AlZnPtIr (P4mm) was studied in r²SCAN, where its enthalpy of formation equals -0.77 eV per atom. InZn3Ba2Ge4 (P-4m2) was studied in r²SCAN, where its enthalpy of formation equals -0.43 eV per atom. Within r²SCAN+U, UGaKBr6 (P-31c) is found to have an enthalpy of formation of -1.48 eV per atom. Sc3ZrTi (Amm2) was studied in r²SCAN, where its enthalpy of formation equals 0.07 eV per atom.